{"formula": "V₃Mo₂Pd", "sg": "No. 123", "xc": "DFT-PBEsol", "remark": "without LO-TO splitting", "ω_max(Γ) [cm-1]": 299}